Q: What does RPBE give for lattice diffusion of Cl in Ru (remark: the same calculation in r2SCAN missed its lab check)?
A: The migration barrier of the pair of substitutional Cl and a vacancy on Ru sites is 2.73 eV and the migration barrier of the Cl interstitial or interstitialcy is 0.82 eV.